Simulation summary

Formula; Symmetry; System; Functional; Result
GaO; Imm2; +0.5% uniaxial strain along [010]; MACE-MPA-0 (machine-learned potential); "strain energy 0.107 meV atom⁻¹; stress along the uniaxial loading direction (positive for tension) 0.436 GPa"
ordered In₀.₆Al₀.₄P₀.₄As₀.₆; R3m; +1% biaxial strain in the (0001) plane, other dimensions held; DFT-r2SCAN; "strain energy 2.544 meV atom⁻¹; average in-plane normal stress (+ tensile, − compressive) 1.587 GPa"